* a-InGaZnO (In:Ga:Zn = 3:1:2), Ga atom (bonded to 4 O; 3.42 Å from the defect) at an O vacancy holding two H (charge +2; as one H on metal and a hydroxyl; the missing O was bonded to 1 In, 1 Ga and 2 Zn; nearest metals Zn at 1.7 Å, Ga at 2.0 Å, Zn at 2.1 Å, In at 3.0 Å and Ga at 3.4 Å): LAK on r2SCAN geometries (remark: such values missed their lab check; a learned potential made the glass; includes a lasting rearrangement of the glass) ⁷¹Ga quadrupolar coupling constant C_Q -14.2 MHz
* InGaZnO₄ (amorphous, quench rate = 3 K/ps), Ga atom (bonded to 4 O; 2.93 Å from the defect) at an O vacancy holding two H (charge 0; as two H on metals; the missing O was bonded to 3 Ga; nearest metals Ga at 1.6 Å, Ga at 2.1 Å, Ga at 2.8 Å, Ga at 2.9 Å and Zn at 3.3 Å): HSE06 on r2SCAN geometries (remark: such values missed their lab check; a learned potential made the glass; includes a lasting rearrangement of the glass) ⁷¹Ga quadrupolar coupling constant C_Q 19.0 MHz
* amorphous Ga₂O₃ (a-Ga₂O₃), Ga atom (bonded to 4 O; 2.66 Å from the defect) at an O vacancy (charge +2; the missing O was bonded to 3 Ga; nearest metals Ga at 1.9 Å, Ga at 2.0 Å, Ga at 2.1 Å, Ga at 2.7 Å and Ga at 2.9 Å): LAK on r2SCAN geometries (remark: such values missed their lab check; a learned potential made the glass) ⁷¹Ga quadrupolar coupling constant C_Q -16.1 MHz
* amorphous Ga-Zn oxide (Ga:Zn = 2:1), Ga atom (bonded to 5 O; to 4 O without the defect; 3.83 Å from the defect) at an O vacancy holding one H (charge +1; as H on metal; the missing O was bonded to 2 Ga and 1 Zn; nearest metals Ga at 1.8 Å, Zn at 2.0 Å, Ga at 2.5 Å, Zn at 3.1 Å and Ga at 3.3 Å): HSE06 on r2SCAN geometries (remark: such values missed their lab check; a learned potential made the glass) ⁷¹Ga quadrupolar coupling constant C_Q -13.8 MHz
* a-InGaZnO (In:Ga:Zn = 1:3:2), Ga atom (bonded to 4 O at 1.84 to 1.93 Å), quenched sample no. 2, free of defects: HSE06 on r2SCAN geometries (remark: such values missed their lab check; a learned potential made the glass) ⁷¹Ga quadrupolar coupling constant C_Q 16.4 MHz